Simulation summary

* HfO6Sr2Zr (Pmm2, No. 25): DFT (PBEsol) density ρ 6.427 g/cc, average nearest-neighbour interatomic distance 2.166 Å, a-axis lattice constant 4.105 Å, unit-cell parameter b 8.215 Å, cell parameter along the c axis 4.144 Å, mean distance between the hafnium site and the 5 closest atoms 2.044 Å